Calculated properties

formula & system & theory & remark & result \\
\hline
an O vacancy near the interface of amorphous SiO2 on amorphous InGaZnO4 (model 2) & 3.2 Å into the amorphous InGaZnO4 from interface 1 & HISS & one site in one model; a metastable level in HSE06; the glass itself may hold the carrier; the same calculation in HSE06 missed its lab check & E(+1/0) − EV, with EV of amorphous InGaZnO₄ 2.64 eV \\
an O vacancy with 2 N in place of 2 O beside it near the interface of amorphous Al2O3 on amorphous InGaZnO4 & 0.7 Å into the amorphous InGaZnO4 from interface 2 & HISS & one site in one model; a metastable level in HSE06; the glass itself may hold the carrier; includes a wider rearrangement of the stack; an unsure charge correction; the same calculation in HSE06 missed its lab check & E(+4/+3) − EV, with EV of amorphous InGaZnO₄ 2.77 eV; E(+3/+2) − EV, with EV of amorphous InGaZnO₄ 3.39 eV \\